First-principles data

Compound & Space group & System & Theory & Remark & Workfunction [eV] & lab value \\
\hline
La2Ni2Sn(100) surface & P4/mbm & film thickness 3.7 Å & PBEsol & - & 2.44 & - \\
YScCu2(110) surface & P4/mmm & film thickness 4.7 Å & HSE06 & - & 3.39 & - \\
ScAuGa(11-20) surface & P63/mmc & film thickness 4.4 Å & r2SCAN+SOC & - & 4.30 & - \\
CaIn3Bi2(110) surface & C2/c & film thickness 11.2 Å & r²SCAN & - & 4.20 & - \\
RhCo5Ni2(100) surface & Pmmn & film thickness 10.1 Å & HSE06 & - & 4.49 & - \\
Y2Pt2In3(001) surface & C2/m & film thickness 13.6 Å & HISS+SOC & - & 4.10 & - \\
TiTa6Nb2(10-10) surface & P-3m1 & film thickness 8.0 Å & BEEF-vdW & - & 4.14 & - \\
Ba2SrAg(010) surface & Pnma & film thickness 11.1 Å & BLYP & - & 0.27 & - \\
ThCr2Si2-type TbFe2Ge2(100) surface & - & film thickness 7.9 Å & BEEF-vdW & - & 4.28 & - \\
PdCo2Ta4Se12 & - & isolated sheet & r²SCAN & - & 5.23 & - \\
Zr2Nb2C3(11-20) surface & R-3m & film thickness 6.4 Å & PBEsol & - & 3.34 & - \\
SrPtIn & P213 & (001) surface, 7.0 Å film & r2SCAN+SOC & - & 3.72 & - \\
Pd5Sn(110) surface & Cmme & film thickness 6.8 Å & PBEsol & - & 5.09 & - \\
Ti4Ru & R-3m & (10-10) surface, 5.1 Å film & PBEsol & - & 3.53 & - \\
hexagonal close-packed Ba(0001) surface & - & film thickness 14.2 Å & PBEsol & - & 2.40 & Ba (bcc, Im-3m): work function 2.49 eV (polycrystal) \\
MgY3Ir3Zn2 & Amm2 & (010) surface, 12.2 Å film & SG4 & - & 2.88 & - \\
ordered SnS1.2Se0.8 & - & N on the S site (site 2 of 3) in a sheet, 1 of 12 replaced & PBEsol & doubtful: the cell isn't fully relaxed & 6.09 & - \\
Ti2Pd3(100) surface & Cmcm & film thickness 21.1 Å & PBEsol & - & 4.86 & - \\
IrPt2(10-10) surface & P-3m1 & film thickness 21.5 Å & r²SCAN & - & 5.53 & - \\
CoCuInBi(010) surface & Pmc21 & film thickness 5.5 Å & PBEsol & - & 4.40 & - \\
BaLaZn2Si2(11-20) surface & P-3m1 & film thickness 4.2 Å & r2SCAN+SOC & - & 2.60 & - \\
BaAg & - & (010) film, about 10 Å thick, with Au for the outermost Ag & optB88-vdW & - & 1.59 & - \\
Ba2Y2Bi2S(100) surface & I4/mmm & film thickness 10.3 Å & HSE12s & - & 2.65 & - \\
Mg5AgIn4(110) surface & P4/mmm & film thickness 9.2 Å & r2SCAN+SOC & - & 3.99 & - \\
Mg2Rh3Ge2(10-11) surface & R-3m & film thickness 10.9 Å & HSE06 & - & 4.12 & - \\
HfZrMoZn(110) surface & P4mm & film thickness 9.5 Å & HSE12+SOC & - & 4.35 & - \\
NbFeSe2 & P21/c & isolated sheet, 1-layer-thick film & HSE06+D3(BJ) & - & 4.76 & - \\
CrIr3(0001) surface & P63/mmc & film thickness 6.4 Å & r²SCAN & doubtful & 5.24 & - \\
RbPdF6(11-20) surface & R-3m & film thickness 11.6 Å & r²SCAN & - & 9.12 & - \\
ZrMoSi(010) surface & Pnma & film thickness 3.5 Å & HSE06 & - & 3.76 & - \\
TaFeB4(11-20) surface & P6/mmm & film thickness 4.6 Å & HSE06 & doubtful: the cells may be in different spin or electronic states, so their differences needn't come from the stated change & 5.01 & - \\
CaZr4Zn5(110) surface & P4/mmm & film thickness 7.1 Å & vdW-DF-C09 & - & 3.25 & - \\